HSE run on In3Au4Sb3Bi2 (space group Cm), neutral Sb-on-In antisite (site 1 of 3), 36-atom cell, from the pure elements (remark: doubtful: it includes the strain energy of another functional's geometry) finished: formation enthalpy = 0.85 eV
PET-OMAD-S (machine-learned potential) run on Pt7PdGe3Si5 (space group Pm, #6), neutral missing Si atom (v_{Si}) (site 3 of 5), 32-atom cell, from the pure elements finished: formation enthalpy = 1.67 eV
HISS run on Ni5Cu7 (space group P3m1, #156) finished: D(E) averaged from about 0.4 eV below to about 0.4 eV above E_F = 0.215 states/eV per atom, spin polarization ratio near the Fermi energy = 0.15 %, maximum spin magnetic moment on a single atom = 1.200 μB
AM05 run on Ca2Ir4Ga3Sn (space group P-4m2, #115), neutral Ca on the Ga site (Ca_{Ga}) (4-fold site), 30-atom cell finished: D(E) averaged from about 0.4 eV below to about 0.4 eV above E_F = 0.401 states/eV per atom